Formula & Space group & Functional & Volume [Å³ per atom] \\
\hline
Lu2MgTiO6 & Pmc21 & r2SCANh & 12 \\
Mn$_2$Ni$_3$Sb$_2$ & #122 & r2SCAN & 15 \\